Calculated properties

| compound | symmetry | case | method | remark | work function [eV] |
|---|---|---|---|---|---|
| Ru2LaSiAs (100) | I4mm, no. 107 | film 6.3 angstroms in thickness | r²SCAN+SOC | - | 3.99 |
| Sn6Cu2Au3Co (100) | C2/m, no. 12 | film 19.4 angstroms in thickness | r²SCAN+rVV10 | - | 4.79 |
| AlSc4YN6 (100) | C2/m, no. 12 | film 4.7 angstroms in thickness | r²SCAN+D3(BJ) | - | 3.04 |
| CuPd2Hf (100) | Pmmn, no. 59 | film 9.1 angstroms in thickness | r²SCAN | - | 4.45 |
| SnHf3Se6Te2 | Cm, no. 8 | 2D form, 2-layer | rev-vdW-DF2 | doubtful | 5.58 |
| Ni8Ti (110) | I4/mmm, no. 139 | film 15.8 angstroms in thickness | r²SCAN | - | 4.68 |
| Ta2S3 | - | slab model of the (110) surface, thickness ≈ 11 Å, Mo substituted for the outermost Ta | PBEsol | - | 3.66 |
| Pt3SeTe5 (10-10) | P31m, no. 157 | film 18.1 angstroms in thickness | PBEsol | - | 4.82 |
| AuPt2Sr6 (10-11) | P-31m, no. 162 | film 9.5 angstroms in thickness | HSE06 | - | 2.60 |
| AlZnBaSi2 (100) | I-4m2, no. 119 | film 4.4 angstroms in thickness | HSE06 | - | 3.30 |
| Co8N (111) | Fm-3m, no. 225 | film 8.2 angstroms in thickness | HISS | doubtful: this k-mesh is coarse for a metal | 4.73 |
| potassium hexabromoiridate (K2IrBr6) | Fm-3m, no. 225 | (111) surface, film 17.6 angstroms in thickness | HSE06 | doubtful: the cells may be in different spin or electronic states, so their differences needn't come from the stated change | 6.56 |
| AlAg5 | - | slab model of the (11-20) surface, t_film ≈ 9 Å, surface ∥ parent {110}_cubic, outermost Ag → Cd | HISS | - | 4.06 |
| ordered In0.25Ga0.75Se | - | Si replacing Ga (Si_Ga) (site 1 of 3) in a sheet, 5.56% Si-doped | PBEsol | doubtful | 3.88 |
| nickel diantimonide (NiSb2) | Pa-3, no. 205 | (001) surface, film 12.4 angstroms in thickness | LDA | - | 4.23 |
| InTeS2 | R-3m | (10-10) surface, 6.5 Å film | r²SCAN | - | 5.24 |
| Al3Cu2CoZrSc2 (010) | Amm2, no. 38 | film 22.6 angstroms in thickness | r²SCAN | - | 3.34 |
| CuAl (010) | P21/m, no. 11 | film 6.0 angstroms in thickness | HSE06 | doubtful | 4.63 |
| TiV3C2P2 | P3m1 | (11-20) surface, 4.6 Å film | v2-sregTM | - | 4.46 |
| MoV8 (100) | I4/mmm, no. 139 | film 8.9 angstroms in thickness | LDA | - | 4.01 |
| In2Sc3Mg | - | slab model of the (10-10) surface, t_film ≈ 9 Å, surface ∥ parent {211}_cubic, outermost In → Ga | HSEsol | - | 3.64 |
| PdPtTe3Se | P3m1, no. 156 | 2D form, 1L nanosheet | r²SCAN+D3(BJ) | doubtful | 5.29 |
| BiSn2Sr2 (110) | Cmmm, no. 65 | film 4.4 angstroms in thickness | HISS | - | 3.45 |
| CuClI | C2/m, no. 12 | 2D form, 1L nanosheet | r²SCAN+D3(BJ) | doubtful | 5.84 |
| Al3Fe2Mn (101) | P4/mmm, no. 123 | film 5.4 angstroms in thickness | N12 | - | 3.99 |
| BiPd2Ca2 (100) | P4/mbm, no. 127 | film 3.9 angstroms in thickness | HSE06 | - | 2.90 |
| CrP4 | C2/c | (001) surface, 5.3 Å film | HSE06 | doubtful: the cells may be in different spin or electronic states, so their differences needn't come from the stated change | 5.25 |
| Hf3SiN | - | (110) film, about 10 Å thick (on the ordered crystal's own axes) | vdW-DF2 | - | 4.08 |
| IrYCa | - | slab model of the (110) surface, thickness ≈ 7 Å, Mg substituted for the outermost Ca | PBEsol | - | 3.47 |
| Ni2PtB (001) | Cmcm, no. 63 | film 10.5 angstroms in thickness | HSE06 | - | 4.32 |
| NiVGe (010) | P21/m, no. 11 | film 10.1 angstroms in thickness | r²SCAN+rVV10 | - | 4.72 |
| ZnMo2 | - | slab model of the (10-10) surface, t_film ≈ 12 Å, surface ∥ parent {211}_cubic, outermost Mo → Nb | PBEsol | - | 3.64 |